| formula | space group | case | method | result | expt. |
|---|---|---|---|---|---|
| Al9Nb2Ti | No. 12 | - | DFT-LDA | length of lattice vector a 13.70 Å; cell length b 5.363 Å; c-axis lattice parameter 5.033 Å; theoretical density 4.304 g cm⁻³; average distance from each atom to its closest neighbor 2.671 Å; lattice angle β of the conventional cell 96.28 ° | - |
| Pt4GeSi3 | No. 6 | Sb dopant on a Si site (SbSi) (site 2 of 3), 1 out of 12 | GGA-PBEsol | length of lattice vector a 5.785 Å; cell length b 3.607 Å; c-axis lattice parameter 5.975 Å; ⟨dNN⟩ (dopant site, 8-fold coordination) 2.803 Å; lattice volume change on a per-atom basis 2.382 % | - |
| CaCu5-type lanthanum pentanickel | - | Y dopant on a La site (YLa), 16.7% Y-doped | GGA-PBE | length of lattice vector a 4.980 Å; c-axis lattice parameter 3.980 Å; ⟨dNN⟩ (dopant site, 18-fold coordination) 3.055 Å; lattice volume change on a per-atom basis -0.842 % | - |
| GeSiO4 | C2 | Cl substituting for O (site 2 of 5), 1 in 24 | GGA-PBEsol | length of lattice vector a 8.999 Å; cell length b 5.143 Å; c-axis lattice parameter 8.532 Å; ⟨dNN⟩ (dopant site, 2-fold coordination) 2.215 Å; lattice volume change on a per-atom basis 4.288 % | - |
| ReMo3S5Te3 | No. 8 | - | PBE+D3(BJ) | length of lattice vector a 15.85 Å; cell length b 3.252 Å; c-axis lattice parameter 11.25 Å; theoretical density 7.199 g cm⁻³; average distance from each atom to its closest neighbor 2.471 Å; lattice angle β of the conventional cell 125.9 ° | - |
| alpha-tungsten monoboride | - | - | r²SCAN | length of lattice vector a 3.132 Å; c-axis lattice parameter 16.91 Å; theoretical density 15.59 g cm⁻³; average distance from each atom to its closest neighbor 2.104 Å; min. internuclear distance 1.889 Å | a = 3.115, c = 16.93 Å (α, MoB type), density = 16 g/cm³ (δ, tetragonal) |
| Sn2Sb2Te5 | No. 8 | - | r²SCAN | length of lattice vector a 13.92 Å; cell length b 6.242 Å; c-axis lattice parameter 9.861 Å | - |
| cadmium aluminum sulfide | No. 141 | - | GGA-PBEsol | length of lattice vector a 7.253 Å; c-axis lattice parameter 10.25 Å | - |
| AlGa2As3 | No. 6 | - | GGA-PBE | length of lattice vector a 7.053 Å; cell length b 4.073 Å; c-axis lattice parameter 9.962 Å | - |
| CoPt2Fe | No. 123 | Mn dopant on a Fe site (MnFe), 1 out of 8 | GGA-PBEsol | length of lattice vector a 3.780 Å; c-axis lattice parameter 3.701 Å; ⟨dNN⟩ (dopant site, 12-fold coordination) 2.669 Å; lattice volume change on a per-atom basis 0.149 % | - |
| Al2GaInO6 | No. 8 | Zn dopant on an Al site (ZnAl) (site 2 of 2), 1 out of 6 | GGA-PBEsol | length of lattice vector a 12.52 Å; cell length b 3.104 Å; c-axis lattice parameter 5.836 Å; ⟨dNN⟩ (dopant site, 4-fold coordination) 1.919 Å; lattice volume change on a per-atom basis 1.336 % | - |
| Fe6Co2PtNi3 | Amm2 | - | GGA-PBEsol | length of lattice vector a 3.521 Å; cell length b 5.051 Å; c-axis lattice parameter 15.15 Å | - |
| In2PAs | No. 1 | Cd dopant on an In site (CdIn) (site 2 of 6), 1 out of 12 | GGA-PBE | length of lattice vector a 4.279 Å; cell length b 7.404 Å; c-axis lattice parameter 11.33 Å; ⟨dNN⟩ (dopant site, 4-fold coordination) 2.607 Å; lattice volume change on a per-atom basis -0.523 % | - |
| Nb2SrBa3O9 | No. 164 | Ge dopant on a Nb site (GeNb), 1 out of 4 | GGA-PBE | length of lattice vector a 5.975 Å; c-axis lattice parameter 7.671 Å; ⟨dNN⟩ (dopant site, 3-fold coordination) 1.868 Å; lattice volume change on a per-atom basis -2.135 % | - |
| PtZrSi2 | No. 31 | - | GGA-PBE | length of lattice vector a 4.088 Å; cell length b 5.820 Å; c-axis lattice parameter 5.346 Å; theoretical density 8.942 g cm⁻³; average distance from each atom to its closest neighbor 2.593 Å; min. internuclear distance 2.525 Å | - |
| SrHfSbBi | R3m | - | GGA-PBEsol | length of lattice vector a 4.254 Å; c-axis lattice parameter 22.80 Å; theoretical density 8.322 g cm⁻³; average distance from each atom to its closest neighbor 3.014 Å; min. internuclear distance 2.909 Å | - |
| SnSiO4 | No. 4 | - | GGA-PBEsol | length of lattice vector a 5.329 Å; cell length b 4.237 Å; c-axis lattice parameter 7.807 Å | - |
| CuAl2 | - | thin film exposing the (110) face, thickness t ≈ 12 Å | GGA-PBEsol | length of lattice vector a 4.051 Å; cell length b 5.729 Å; average distance from each atom to its closest neighbor 2.477 Å; thickness d from the bottommost to the topmost atom 10.13 Å | - |
| CdZnBe2O4 | No. 6 | - | GGA-PBEsol | length of lattice vector a 4.715 Å; cell length b 2.937 Å; c-axis lattice parameter 5.664 Å | - |
| NbTaTiC3 | No. 156 | - | DFT-LDA | length of lattice vector a 3.095 Å; c-axis lattice parameter 7.556 Å | - |
| Sn2Cu2AgPd3 | No. 6 | - | GGA-PBE | length of lattice vector a 5.018 Å; cell length b 4.557 Å; c-axis lattice parameter 5.720 Å; theoretical density 10.05 g cm⁻³; average distance from each atom to its closest neighbor 2.747 Å; lattice angle β of the conventional cell 90.04 ° | - |
| Sc2Al | P63/mmc | Ga substituting for Al, 1 in 12 | GGA-PBE | length of lattice vector a 4.894 Å; c-axis lattice parameter 6.157 Å; ⟨dNN⟩ (dopant site, 11-fold coordination) 3.088 Å; lattice volume change on a per-atom basis -0.275 % | - |
| In2PSb | No. 156 | - | DFT-LDA | length of lattice vector a 4.330 Å; c-axis lattice parameter 7.161 Å; theoretical density 5.461 g cm⁻³; average distance from each atom to its closest neighbor 2.600 Å; min. internuclear distance 2.533 Å | - |
| Ge4Si3C | No. 156 | - | GGA-PBEsol | length of lattice vector a 3.744 Å; c-axis lattice parameter 12.47 Å | - |
| tetrataenite (FeNi) | - | at a (001) biaxial strain of -4.5% | GGA-PBEsol | length of lattice vector a 2.355 Å; c-axis lattice parameter 3.690 Å | unstrained FeNi (tetrataenite, P4/mmm): a = 2.533, c = 3.582 Å (X-ray diffraction) |
| SnSiGe2 | I-42d | - | r²SCAN | length of lattice vector a 5.836 Å; c-axis lattice parameter 11.57 Å; theoretical density 4.921 g cm⁻³; average distance from each atom to its closest neighbor 2.468 Å; average bond length from Sn to its 4 closest atoms 2.639 Å | - |
| Ga3As2Sb | No. 119 | - | GGA-PBEsol | length of lattice vector a 4.132 Å; c-axis lattice parameter 17.44 Å; theoretical density 5.363 g cm⁻³; average distance from each atom to its closest neighbor 2.508 Å; min. internuclear distance 2.488 Å | - |
| Zn8S7Se | No. 156 | Cl dopant on a S site (ClS) (site 2 of 7), 4.76% Cl-doped | GGA-PBEsol | length of lattice vector a 3.832 Å; c-axis lattice parameter 25.07 Å; ⟨dNN⟩ (dopant site, 4-fold coordination) 2.530 Å; lattice volume change on a per-atom basis 1.596 % | - |
| Sn2Ge5Si | No. 156 | - | GGA-PBEsol | length of lattice vector a 4.145 Å; c-axis lattice parameter 13.60 Å | - |
| Sn3MoO8 | No. 65 | P dopant on an O site (PO) (site 1 of 3), 6.25% P-doped | GGA-PBEsol | length of lattice vector a 6.885 Å; cell length b 6.774 Å; c-axis lattice parameter 6.584 Å; ⟨dNN⟩ (dopant site, 3-fold coordination) 2.419 Å; lattice volume change on a per-atom basis 6.203 % | - |
| OsTiP | No. 157 | - | GGA-PBEsol | length of lattice vector a 6.219 Å; c-axis lattice parameter 3.677 Å | - |
| dicobalt boride | No. 140 | Cl dopant on a B site (ClB), 1 out of 8 | GGA-PBEsol | length of lattice vector a 4.955 Å; c-axis lattice parameter 4.263 Å; ⟨dNN⟩ (dopant site, 10-fold coordination) 2.250 Å; lattice volume change on a per-atom basis 4.334 % | - |